First-principles data

KCdSbBr3Cl3 [P1]; DFT-PBEsol; formation energy: -1.2 eV per atom
tetragonal platinum monosulfide, +2.25% shear strain between [001] and [100]; DFT-r2SCAN; mean distance to the nearest neighbour: 2.320 Å; shortest distance from Pt to its first shell of neighbours: 2.319 Å; longest distance from Pt to its first shell of neighbours: 2.325 Å
BaSi (barium monosilicide) [Pnma, orthorhombic]; DFT-HSE06; computed band gap: 0.0 eV
Na2MoO2S2 [C2/c, monoclinic]; DFT-r2SCAN; electron effective mass: 1.58 electron masses
Pd2AuSn2 [P-3m1, trigonal]; BEEF-vdW; formation energy: -0.4 eV per atom
RuCoAl [Cmcm, orthorhombic], +1.6% biaxial strain in the (001) plane, other dimensions held; DFT-PBEsol; magnetic moment: 0.7 μB per atom
Pd2AlGaTe8 [P-1]; DFT-r2SCAN (remark: doubtful: this method may have relaxed the cell to another structure than the given one); volume: 26 Å³ per atom
Zn4Se3Te [Pmm2, orthorhombic]; rVV10; lowest optical phonon at the zone centre (negative if imaginary): 43.39 cm⁻¹